| Crystal | Symmetry | System | Theory | Net spin on the atom (in its Voronoi cell) [electrons] |
|---|---|---|---|---|
| 3C-SiC | F-43m | zinc substituting for silicon, 3C polytype, charge +1, spin 3/2, about Td symmetry, nucleus: Si with 4 C at 1.88 to 1.89 Å, 3.46 Å from the atom with the most spin, mean of 12 alike | r2SCAN on HSE06 geometries | -0.001 |
| monoclinic HfO2 | P21/c | C on O's site next to La on Hf's site, charge 0, spin 1/2, on the O site with 4 Hf at a mean 2.20 Å, about C1 symmetry, nucleus: La with 6 O at 2.24 to 2.45 Å and 1 C at 2.56 Å, part of the defect, 2.56 Å from the atom with the most spin | r2SCAN on HSE06 geometries | 0.027 |
| diamond cubic Si | Fd-3m | S on Si's site next to interstitial Ni, charge +1, spin 1/2, about C1 symmetry, nucleus: Si with 4 Si at 2.35 to 2.37 Å, 4.79 Å from the atom with the most spin | PBEsol on HSE06 geometries | 0.024 |
| HfZrO4 | Pc | Rh on Hf's site, polar orthorhombic phase, Hf and Zr in alternate (001) planes, charge -2, spin 1/2, about C1 symmetry, nucleus: Hf with 7 O at 2.07 to 2.24 Å, 3.55 Å from the atom with the most spin | PBEsol on HSE06 geometries | 0.001 |
| theta-Al2O3 | C2/m | F on O's site next to F on O's site, charge -1, spin 1/2, on the O site with 3 Al at a mean 1.83 Å and the O site with 3 Al at a mean 1.79 Å, about C1 symmetry, nucleus: F with 2 Al at 1.81 to 1.82 Å, part of the defect, 3.0 Å from the atom with the most spin | r2SCAN on HSE06 geometries | 0.011 |